Calculations on AsNbP [Cm, monoclinic] (-0.75% strain applied along the [010] axis) with SevenNet-0 (machine-learned potential) yield a ΔE vs. the undeformed cell of 0.229 meV atom⁻¹ and a stress along the uniaxial loading direction (positive for tension) of -0.533 GPa.
Calculations on Hf3AlN [Cmcm] (+2.25% biaxial strain in the (001) plane, other dimensions held) with PET-OMat-S (machine-learned potential) yield a ΔE vs. the undeformed cell of 17.70 meV atom⁻¹ and a mean in-plane stress σ$_{∥}$ (positive = tensile) of 7.047 GPa.
Calculations on La$_{3}$O$_{6}$Y [R-3, rhombohedral] (biaxial ε$_{∥}$ = -2%, (0001) plane) with DFT-PBE yield a ΔE vs. the undeformed cell of 7.070 meV atom⁻¹ and a mean in-plane stress σ$_{∥}$ (positive = tensile) of -3.126 GPa.
With GFN1-xTB (tight binding), we obtain for wurtzite GaN [P63mc] (+2.4% biaxial strain in the (11-20) plane, other dimensions held) a ΔE vs. the undeformed cell of 10.38 meV atom⁻¹ and a mean in-plane stress σ$_{∥}$ (positive = tensile) of 5.038 GPa.
Calculations on BaCeNaO$_{6}$Sb [F-43m, cubic] (-1.5% strain applied along the [111] axis) with DFT-PBEsol yield a ΔE vs. the undeformed cell of 1.150 meV atom⁻¹ and a stress along the uniaxial loading direction (positive for tension) of -1.871 GPa.
Calculations on O$_{2}$SbTl [P4mm, tetragonal] (biaxial ε$_{∥}$ = -2.25%, (001) plane) with PBEsol+D3(BJ) yield a ΔE vs. the undeformed cell of 10.47 meV atom⁻¹ and a mean in-plane stress σ$_{∥}$ (positive = tensile) of -4.427 GPa.
Calculations on ferroelectric lithium metatantalate [R3c, rhombohedral] (-4.5% biaxial strain in (0001), no Poisson relaxation) with DFT-PBEsol yield a ΔE vs. the undeformed cell of 44.58 meV atom⁻¹ and a mean in-plane stress σ$_{∥}$ (positive = tensile) of -16.00 GPa.
With DFT-PBE, we obtain for NaGaSi2O6 [C2/c] (+2.25% uniaxial strain along [100]) a ΔE vs. the undeformed cell of 2.210 meV atom⁻¹ and a stress along the uniaxial loading direction (positive for tension) of 3.032 GPa.
With rev-vdW-DF2, we obtain for SnSSe [P3m1] (+1.2% biaxial strain in the (0001) plane) a ΔE vs. the undeformed cell of 2.535 meV atom⁻¹ and a mean in-plane stress σ$_{∥}$ (positive = tensile) of 1.378 GPa.
Calculations on ordered GaP$_{0.5}$Sb$_{0.5}$ [R3m, rhombohedral] (-3.6% biaxial strain in (11-20), no Poisson relaxation) with DFT-PBE yield a ΔE vs. the undeformed cell of 32.25 meV atom⁻¹ and a mean in-plane stress σ$_{∥}$ (positive = tensile) of -5.944 GPa.
Calculations on ordered Cd$_{0.5}$Hg$_{0.5}$Se [P3m1, trigonal] (biaxial ε$_{∥}$ = -4.5%, (11-20) plane) with DFT-PBEsol yield a ΔE vs. the undeformed cell of 20.85 meV atom⁻¹ and a mean in-plane stress σ$_{∥}$ (positive = tensile) of -2.159 GPa.
Calculations on VMoO5 [P4/n] (+2.4% shear strain between [001] and [110]) with DFT-PBEsol (remark: doubtful) yield a ΔE vs. the undeformed cell of 0.403 meV atom⁻¹ and a τ$_{shear}$ of 0.390 GPa.
With DFT-PBE, we obtain for Si5C3Ge2 [R3m] (+3% biaxial strain in the (0001) plane) (remark: doubtful) a ΔE vs. the undeformed cell of 13.28 meV atom⁻¹.
Calculations on N$_{8}$Sc$_{7}$Y [P2/m, monoclinic] (biaxial ε$_{∥}$ = -4.5%, (001) plane) with PET-OMat-S (machine-learned potential) yield a ΔE vs. the undeformed cell of 72.50 meV atom⁻¹ and a mean in-plane stress σ$_{∥}$ (positive = tensile) of -23.18 GPa.
Calculations on rutile germanium oxide (biaxial ε$_{∥}$ = +2%, (001) plane) with revTPSS yield a ΔE vs. the undeformed cell of 1.792 meV atom⁻¹ and a mean in-plane stress σ$_{∥}$ (positive = tensile) of 6.904 GPa.
Calculations on barium metaantimonate [P-31m, trigonal] (biaxial ε$_{∥}$ = +2.4%, (0001) plane) with DFT-PBEsol yield a ΔE vs. the undeformed cell of 13.57 meV atom⁻¹ and a mean in-plane stress σ$_{∥}$ (positive = tensile) of 5.824 GPa.